First-principles data

vacancy-ordered double perovskite Rb₂ZrCl₆ (Fm-3m, cubic) by r2SCAN+rVV10, averaged at 300 K => mean hole mass 1.98 mₑ
Ba₂ZnTeO₆ (R-3m, rhombohedral) by r2SCAN+rVV10, averaged at 300 K => mean hole mass 2.25 mₑ
Si₂OI₂ (C2/m, monoclinic) by r2SCAN+D4, averaged at 300 K => mean hole mass 0.37 mₑ
InGaSeS (P63mc) by r2SCAN, averaged at 300 K => mean hole mass 0.39 mₑ